Ta<sub>3</sub>Ir<sub>4</sub>Ga (C2/m, #12), (001) facet, sites: 1 by RPA, on RPBE's structures → ΔE_H* (RPA) -0.48 eV
Ni<sub>2</sub>Sb (P4/nmm, #129), (001) facet, sites: 1 by RPA, on RPBE's structures → ΔE_H* (RPA) 0.26 eV, ΔE<sub>ads</sub> of CO at the RPA level -0.99 eV, RPA adsorption energy of H relative to that of CO 1.25 eV
PtCu6Ga (Fm-3m), (111) surface, sites: 1 by RPA, on RPBE's structures → ΔE_H* (RPA) -0.44 eV
TiSiS (P4/nmm), (001) surface, sites: 1 by RPA, on RPBE's structures → ΔE_H* (RPA) 0.47 eV
YMg2Ni (Cmcm), (010) surface, sites: 1 by RPA, on RPBE's structures → ΔE_H* (RPA) -0.14 eV, ΔE<sub>ads</sub> of CO at the RPA level -0.19 eV, RPA adsorption energy of H relative to that of CO 0.04 eV
HfZn<sub>3</sub> (Pm-3m, #221), (111) facet, sites: 1 by RPA, on RPBE's structures → ΔE_H* (RPA) -0.41 eV
Mn<sub>5</sub>RuN<sub>2</sub> (Cmmm, #65), (010) facet, sites: 1 by RPA, on RPBE's structures → ΔE_H* (RPA) 0.20 eV, ΔE_N* (RPA) -0.14 eV, ΔΔE_ads(H − N) at the RPA level 0.33 eV
Ti<sub>2</sub>TaIr<sub>3</sub> (Pmma, #51), (100) facet by RPA, on RPBE's structures → ΔE_H* (RPA) -0.79 eV
Cu<sub>2</sub>PtAl (I-4m2, #119), (112) facet, sites: 1 by RPA, on RPBE's structures → ΔE_H* (RPA) -0.35 eV
Pd<sub>5</sub>S (I4/m, #87), (001) facet, sites: 1 by RPA, on RPBE's structures → ΔE_H* (RPA) -0.22 eV